DFT results

Task: estimate the DFT (PBE) result for the (100) ordered MnSi0.5Ge0.5 surface (space group P21, no. 4) (9.3 Å slab).
Answer: E_vac − EF 4.29 eV

Task: estimate the DFT-LDA result for the (11-20) ordered In0.5Ga0.5Sb surface (space group P3m1, no. 156) (8.9 Å slab).
Answer: IP 4.85 eV

Q: What does r2SCAN meta-GGA give for HfC (hafnium monocarbide) (space group P63mc, no. 186)?
A: The computed maximum gap around the Fermi energy is 1.103 eV and the computed E_LUMO − E_HOMO is 1.103 eV.

Task: estimate the DFT (PBE) result for Ga1 In2 Sb3 (space group P3m1, no. 156).
Answer: a-axis length 4.596 angstrom and cell length c 11.27 angstrom

Task: estimate the r2SCAN meta-GGA result for a neutral missing antimony atom in K2 S6 Sb2 Zr1 (space group P-3, no. 147) (relative to the pure elements, supercell of 33 atoms) (remark: doubtful: it includes the strain energy of another functional's geometry).
Answer: E_f 2.40 eV

Task: estimate the DFT-LDA result for ordered Hf0.25Ti0.75Si0.75Ge0.25 (space group Pm, no. 6).
Answer: computed Eg 0.00 eV

Q: What does vdW-DF-cx give for neutral selenium on the tungsten site in S2 Se2 V1 W1 (space group P3m1, no. 156) (24-atom simulation cell)?
A: The electronic density of states near the Fermi level (within about 0.4 eV) is 0.500 states/eV per atom, the degree of spin polarisation around EF is -10.08 %, the M_tot per cell is 2.583 Bohr magnetons and the largest single-site spin moment (m_max) is 0.624 Bohr magnetons.

Task: estimate the DFT (PBE) result for the (111) surface of YSn3 (space group Pm-3m) (8.0 Å film) (remark: doubtful).
Answer: electronic density of states near the Fermi level (within about 0.2 eV) 0.359 states/eV per atom